the reaction Ni(EtCp)2(g) + 2 SiH4(g) → NiSi2(s) + 2 EtCpH(g) + 3 H2(g) (EtCpH: 1-ethylcyclopentadiene) was studied in ωB97M-V with measured sublimation enthalpies and rev-vdW-DF2's formation energy of the solid (remark: this method missed its lab check), where its enthalpy change of the reaction at 298 K equals -2.13 eV.
Within TASK on r2SCAN geometries, 3C-SiC:P (F-43m, [P] = 1.8×10²¹ cm⁻³, 3.7% of Si sites) (periodic dopants in charge state q = 0, undoped lattice parameters from r2SCAN, w/o SOC) (remark: the same calculation in HSE06 missed its lab check) is found to have an optical effective mass of the undoped host in the rigid-band approximation at the same electron concentration of 0.356 m_0 and an unscreened ħω_p (undoped host, rigid bands, same electron concentration) of 2.63 eV.
Within HSE, polar orthorhombic (Pca21) HfO2 with Sc on 6.25% of the cation sites and Nb on 6.25% of the cation sites (fully relaxed, single Hf28Sc2Nb2O64 SQS) (remark: not checked against measurements) is found to have a tr(ε∞)/3 of 4.51.
Within collision-limit rate theory on PW6B95-D3(BJ)//ωB97X-D3(BJ), the gas-phase ligand-exchange reaction Al(CH3)2Cl + BH3 → AlH(CH3)Cl + BH2CH3 (remark: not checked against measurements; no saddle was found, and the real rate may be far lower; the pair may be trapped as a complex) is found to have a log10 rate constant (upper bound, cm3 molecule-1 s-1, 100 °C, high-P limit) of -9.2, a log10 rate constant (upper bound, cm3 molecule-1 s-1, 200 °C, high-P limit) of -9.2, a log10 rate constant (upper bound, cm3 molecule-1 s-1, 300 °C, high-P limit) of -9.1 and a log10 rate constant (upper bound, cm3 molecule-1 s-1, 400 °C, high-P limit) of -9.1.
The model's only W atom bonded to seven W and one O in the electrode in a stack of orthorhombic Hf0.5Zr0.5O2 MIM structure with W(001) electrodes was studied in PBEsol on r2SCAN geometries (remark: atoms' shifts narrowly missed their lab check; one small model of the interface), where its W 4f ΔBE (initial state, ref. mean line inside the electrode) equals -0.07 eV.
Within r2SCAN ΔSCF on r2SCAN+rVV10 geometries, a surface Si atom (bonded to 3 Si, and to I of the adsorbate; 0.3 Å below the adsorbate-free surface's top heavy atom; one of 4 alike) beside reacted SiI4 (split into I2Si (on Si) and 2 × I (on Si)) on bare Si(100) in the p(2×2) buckled-dimer reconstruction (adsorbate coverage of 0.85 per nm²) (remark: its lab check passed, but had no case like this; other products may be lower) is found to have a BE(Si 2p3/2) relative to E_vac of the surface prior to adsorption (single-line experimental calibration) of 104.88 eV, a Si 2p3/2 BE shift from the substrate signal of 0.64 eV, an initial-state contribution to the substrate-referenced silicon 2p3/2 binding-energy shift of 0.60 eV and a Si 2p3/2 XPS shift due to final-state effects, measured from the substrate's own peak of 0.04 eV.
cyclo[CH2CHCHCHCHCH] adsorbed on Ru(0001) precovered with 9.8 O per nm² (supercell area of 1.02 nm²) was studied in rev-vdW-DF2 (remark: an adsorbed state may be short-lived), where its shortest C–Ru bond length between adsorbate and surface equals 2.21 Å and its maximum C–C bond distance in the adsorbate equals 1.51 Å.
Within LAK with a full core hole on r2SCAN geometries, an O atom (neighbours Zn at 2.07 Å (which has 4 O), In at 2.14 Å (6 O), In at 2.18 Å (6 O), In at 2.18 Å (6 O)) in amorphous InZnO_x (In/Zn = 1/3) (sample 4, generated by quenching, no defect introduced, smeared by 1 eV, energy axis anchored to the peak position measured for ZnO) (remark: such values missed their lab check; a learned potential made the glass) is found to have an O K-edge absorption threshold (taken at a cross-section of 0.25 Mb) of 531.91 eV, a centre of gravity of the oxygen K-edge X-ray absorption spectrum over 528–548 eV of 538.31 eV, an O K-edge XAS peak position (1st of 4 peaks) of 534.2 eV, an energy of the 2nd of 4 peaks in the O K-edge XANES of 538.2 eV, an E_peak (O K-edge absorption, peak 3 of 4) of 540.2 eV and an O K-edge XANES peak energy (peak 4 of 4) of 545.3 eV.
Within r2SCAN+rVV10//rev-vdW-DF2, CH3CH2CH3 adsorbed on Al/Ir-terminated IrAl(110) (remark: the same calculation in rev-vdW-DF2 missed its lab check) is found to have an E_ads (negative if bound) of -0.44 eV and a formation energy referenced to gas-phase CH4 and H2 of 1.07 eV.
Within r²SCAN, an O atom (bonded to 2 In and 1 Zn; 3.17 Å from the defect) at interstitial H (charge -1; as H on metal; nearest metals In at 1.8 Å, In at 2.1 Å, Ga at 2.9 Å, In at 3.6 Å and In at 3.7 Å) in amorphous oxide with a metal composition of In:Ga:Zn = 10:1:1 (remark: not checked against measurements; a learned potential made the glass; usually not the lowest form at this charge; without the cell's charged background, about 0.2 eV higher per unit of positive charge; with the core hole its sign may differ) is found to have an initial-state chemical shift of the O 1s binding energy from its mean in the defect-free film of -0.40 eV and an O 1s binding energy shift without final-state effects, relative to the same atom in the absence of the defect of -0.17 eV.
Within r²SCAN, Fe on Zr's site in monoclinic ZrO2 (P21/c) is found to have a μ_Fe in the PAW sphere at defect charge state q = +1 of 2.59 μ_B, a μ_Fe in the PAW sphere at defect charge state q = 0 of 3.40 μ_B, a μ_Fe in the PAW sphere at defect charge state q = -1 of 4.11 μ_B and a μ_Fe in the PAW sphere at defect charge state q = -2 of 3.65 μ_B.
Within r²SCAN, an O atom (neighbours Zn at 1.94 Å (which has 4 O), Zn at 1.94 Å (4 O), Zn at 2.02 Å (4 O), In at 2.22 Å (4 O); 2.97 Å from the defect) at an O vacancy (charge +1; the missing O was bonded to 1 In and 3 Zn; nearest metals In at 1.8 Å, Zn at 2.2 Å, Zn at 2.4 Å, Zn at 2.5 Å and Ga at 3.5 Å) in amorphous InGaZnO4 (cooled at 270 K/ps) (remark: a learned potential made the glass; it may ionize in a larger cell; this form is never the stable one in HSE06) is found to have a Ns↑ − Ns↓ in the atom's PAW sphere of 0.010 electrons and a p-orbital spin population in the atom's PAW sphere of 0.084 electrons.
an adlayer of SiH3 on Si-terminated C49-TiSi2(021) (axes a < c < b) (1.36 nm² cell) was studied in RPBE//rev-vdW-DF2 (remark: not checked against measurements; the surface itself rearranges; at best metastable in rev-vdW-DF2), where its mean energy of formation per adsorbate from SiH4(g) and H2(g) at 11.1 per nm² equals 0.91 eV.
In on Ti's site in rutile TiO2 (P42/mnm) (in the growth that favours it most, with chemical potentials relative to the elements of -3.01 eV for In and -7.76 eV for Ti) was studied in r2SCAN with HSE06 band edges (remark: not checked against measurements), where its E_f(q = +1, EF = E_VBM) equals 2.65 eV, its E_f(q = -1, EF = E_VBM) equals 2.42 eV and its midgap formation energy equals 0.73 eV.
Carbon at the silicon position in β-Si3N4 (q = -2, point group C1) was studied in RPBE at r2SCAN's lattice (remark: the defect has a further local mode, which wasn't calculated), where its mean separation of the defect's carbon atom from 3 neighbouring nitrogen atoms equals 1.510 Å.
SiCl3⁺ formation via neutral loss of NCO from SiCl3(NCO)⁺ in the gas phase was studied in ωB97M-V//ωB97X-D3(BJ) (remark: not checked against measurements), where its energy of dissociation at 0 K equals 1.71 eV.